DFT results

According to r²SCAN on HSE06 geometries, $\mathrm{W_{Ga}}$ in GaN (charge +2, spin 1/2, about Cs symmetry, nucleus: Ga with 4 N at 1.92 to 2.03 Å, 3.27 Å from the atom with the most spin, mean of 2 alike) has a ⁶⁹Ga quadrupolar coupling constant C$_Q$ of 28.1 MHz and an integrated spin magnetization in the atom's Voronoi volume of 0.007 electrons.
At the DD-PBE0 on HSE06 geometries level, the $\mathrm{Mg_{Ga}}$–$\mathrm{Ge_{Ga}}$ pair in beta-Ga$_2$O$_3$ [C2/m, #12] (charge +1, spin 1/2, on the Ga site with 4 O at a mean 1.84 Å and the Ga site with 6 O at a mean 2.00 Å, about C1 symmetry, nucleus: Ga with 4 O at 1.82 to 1.90 Å, 1.9 Å from the atom with the most spin, the lower in isotropic coupling's size of 2 such) shows a ⁶⁹Ga quadrupolar coupling constant C$_Q$ of 31.1 MHz and an integrated spin magnetization in the atom's Voronoi volume of -0.005 electrons.